DFT results

Ti4CuBi2 (I4/mcm), (101) surface, 6.5 Å film by r2SCAN → work function 3.80 eV
Pd4Au5, (100) film, about 8 Å thick ({110} on the underlying cubic axes) by HSE12s+SOC → work function 5.06 eV
La5AgZn4 intermetallic (P4/mmm), (1 1 0) surface plane, slab thickness = 10.5 Å by PBEsol (remark: doubtful: the cells may differ in a second way, such as a distortion that only some of them made, so their differences needn't come from the stated change) → work function 2.89 eV
Ag5Cu3 intermetallic (I4mm), (1 0 0) surface plane, slab thickness = 7.9 Å by r2SCAN → work function 4.23 eV
AgP2F12 (P-1), atomically thin sheet, 1 layer thick by vdW-DF-cx → work function 9.60 eV
magnesium germanide(10-10) surface (P-62m), slab thickness = 18.5 Å by HSE06 → work function 3.64 eV
diniobium carbide, film with its surfaces parallel to the (010) planes, with a thickness of about 8 Å by PBEsol → work function 3.46 eV
NiCu5 intermetallic (P-3m1), (10-10) surface plane, slab thickness = 6.5 Å by LDA → work function 4.76 eV